Calculated properties

Crystal, Space group, System, Theory, Remark, Result
Sc6WSb2, P-62m, "(10-10) surface, 13.1 Å film", mBEEF, doubtful: the gap is so narrow that the bands may be crossed or inverted, calculated minimum vertical band gap 0.026 eV
VCu3Ru5, "Imm2, no. 44", -, MACE-MPA-0 (machine-learned potential), -, formation energy 0.1 eV per atom